Zn4CdTe4S [I-4, no. 82] by PBEsol -> bulk modulus 52 GPa
AgCuCdSiTe4 [I-4] by PBEsol -> G_VRH 18.84 GPa, Hill-averaged Young's modulus 50.46 GPa, elastic modulus C11 69.58 GPa, elastic modulus C12 44.66 GPa, elastic modulus C13 44.49 GPa